[r2SCAN on r2SCAN+rVV10 geometries] bare Pt(111), surface Pt atom (bonded to 9 Pt, and to C of the adsorbate; 0.1 Å above the adsorbate-free surface's top heavy atom; one of 5 alike) beside the adsorbed product of the step Co(C5H5)(CO)* → Co(C5H5)* + CO* (earlier: CoCp(CO)2 dissociates at its bond to CO), coverage 0.94 per nm² (remark: the program warned about the relaxation's electronic state; the product may have lower forms): Bader charge on Pt in the ground state = 0.03 e, final-state Bader charge of Pt, including the core-hole charge = 0.09 e, initial-state ΔBE(Pt 4f7/2) range across like atoms (max − min) = 0.12 eV